Calculated properties

CoMnSc₂O₆ in P2₁/c, #14 by r2SCAN+U => spin splitting between the valence band edges 0.12 eV, opposite-spin CBM relative to the overall CBM 0.70 eV
KCoFe₂Br₈ in P1, #1 by r2SCAN+U+rVV10 => spin splitting between the valence band edges 0.41 eV, opposite-spin CBM relative to the overall CBM 1.11 eV
ZnCrF5 in P21/c by r2SCAN+U => spin splitting between the valence band edges 1.56 eV, opposite-spin CBM relative to the overall CBM 1.11 eV
Li₈PuS₆ in R-3, #148 by r2SCAN => spin splitting between the valence band edges 0.60 eV, opposite-spin CBM relative to the overall CBM 1.16 eV